According to r2SCAN, HfSiTe in P4/nmm has an electronic density of states near the Fermi level (within about 0.2 eV) of 0.230 states/eV per atom, a shear modulus (VRH average) of 34.72 GPa, a modulus of elasticity (Hill average) of 82.41 GPa, an elastic stiffness coefficient c11 of 186.8 GPa, an elastic stiffness coefficient c12 of 35.49 GPa and an elastic stiffness coefficient c13 of 14.87 GPa.
At the LAK level, V2Cr3 in I4/mmm shows an electronic density of states near the Fermi level (within about 0.2 eV) of 0.665 states/eV per atom.
At the LDA level, Fe4Pt3Ni in Pmmm shows an electronic density of states near the Fermi level (within about 0.2 eV) of 0.769 states/eV per atom, a DOS spin polarization near E_F of -15.04 % and a largest local spin magnetic moment μ_spin of 2.721 μB.
At the r2SCAN level, Hg2SnS2Te in P3m1 shows an electronic density of states near the Fermi level (within about 0.2 eV) of 0.250 states/eV per atom.
At the r2SCAN level, SrNiS2O in Cmcm shows an electronic density of states near the Fermi level (within about 0.2 eV) of 0.451 states/eV per atom.
According to GAM, Zn4GeSb3 in Pm-3m (remark: doubtful) has an electronic density of states near the Fermi level (within about 0.2 eV) of 0.544 states/eV per atom.
According to LAK, Ir2CuAl4 in R-3m has an electronic density of states near the Fermi level (within about 0.2 eV) of 0.230 states/eV per atom.
According to LDA, Cd2Hg3S2Te3 in Imm2 (at 1.5 GPa) has an electronic density of states near the Fermi level (within about 0.2 eV) of 0.375 states/eV per atom.